Simulation summary

formula & space group & system & theory & result & measured \\
\hline
LiBe2AlGe4S8Cl8 & Cc & - & r2SCAN & density 2.42 g/cm³; energy above competing phases 20 meV/atom; cohesive energy 3.67 eV/atom & - \\
GeV3O9 & Cc & - & r²SCAN+U with independent particles and r²SCAN+U's gap, at long wavelengths & long-wave birefringence by independent particles 0.230; long-wave refractive index by independent particles 2.41 & - \\
CdZnSb2 & P21/c & - & AMSET without the carriers' screening of phonons (r²SCAN's bands fitted to HSE06's, with spin-orbit coupling) & share of polar phonons in the pure crystal's scattering of holes at 600 K 96 %; ratio of the best axis's peak power factor with holes at 600 K by AMSET to the worst axis's at that doping 2.3; peak power factor with holes at 600 K by AMSET along the best axis 48.3 μW/(cm K²); conductivity with 10¹⁹ holes per cm³ at 600 K by AMSET 263 S/cm; mobility with 10¹⁹ holes per cm³ at 600 K by AMSET 163 cm²/(V s) & - \\
GdTaO3 (010) & Amm2 & - & r2SCAN & surface energy 1.71 J/m² & - \\
Yb2HfO4 & Pbam & - & r2SCAN & shear modulus 73 GPa; Young's modulus 188 GPa & - \\
LaPtSi2 & Cmcm & - & phonons alone in r²SCAN, at 300 K & mean free path of electrons at 300 K in r2SCAN 9.4 nm & - \\
MgCoIn & P42/mmc & - & r2SCAN & shear modulus 50 GPa; Young's modulus 123 GPa & - \\
Ba2SrOs3Ir3B6 & Cmme & - & r2SCAN & net magnetic moment 0.00 μB per atom & - \\
Ga2BiSb & I-42d & - & Meep, on r²SCAN+rVV10 & wire-grid extinction ratio at 365 nm 60.1 dB; wire-grid transmittance at 365 nm 58 % & - \\
Cu6Pd3Te5 & I4/mmm & - & vdW-DF-cx & formation energy -0.09 eV per atom & - \\
cubic yttrium(III) oxide & - & temperature: 300 & Boltzmann equation in the hybrid HSE06 & mean lattice thermal conductivity at 300 K by the Boltzmann equation in HSE06 12.95 W/(m K); lattice thermal conductivity in HSE06 at 300 K in the worst direction 12.9 W/(m K); ratio of the best direction's lattice thermal conductivity to the worst's at 300 K by the Boltzmann equation in HSE06 1.00; mean width of the phonons, as a share of their frequency, at 300 K by the Boltzmann equation in HSE06 1.40 %; share of the lattice thermal conductivity that is tunnelling between modes at 300 K by the Boltzmann equation in HSE06 7.00 % & thermal conductivity = 14 W/(m K) (cubic, polycrystal, 300 K) \\
GeSi2As3 & C2/m & - & r²SCAN+rVV10 & net magnetic moment 0.00 μB per atom & - \\
PdZnAs (110) & F-43m & - & r2SCAN & work function 4.90 eV & - \\
Ca3YO4 & R-3m & - & r2SCAN & density 4.13 g/cm³; energy above competing phases 64 meV/atom; cohesive energy 5.87 eV/atom; states at Fermi level 0.13 per eV per atom & - \\
Zn2HfSnN4 & Pc & - & PBEsol & formation energy -0.50 eV per atom & - \\
Mg12HfV4O18 & P2/m & - & r²SCAN+U & shear modulus 119 GPa; Young's modulus 286 GPa & - \\